r2SCAN run on Be₄Si₃C₅ (space group I4̄m2, tetragonal) finished: net moment = 0.00 μB/atom
r2SCAN run on Rb₂Sc₆Se₆S₃ (space group P3̄1m, trigonal) finished: net moment = 0.00 μB/atom